Q: What does LDA give for ordered Sn0.25Si0.5Ge0.25 (space group Cm, No. 8)?
A: The energy of mixing from SnSi3 and SnGe3 in the Cm structure is 9.329 meV/atom.